Crystal, Symmetry, Case, Theory, "H–O separation averaged over 6 neighbours of the defect's hydrogen atom (70-site supercell, single-k-point sampling) [angstrom]"
hexagonal La2O3, P-3m1, "Y on La's site next to interstitial H, charge -1, Cs symmetry", RPBE at r²SCAN's lattice, 2.572